Calculated properties

Crystal, Space group, Functional, Remark, Energy of formation [eV/atom]
Cl5GaH2, "P1, No. 1", PBEsol+D3(BJ), doubtful: it includes the strain energy of another functional's geometry, -0.89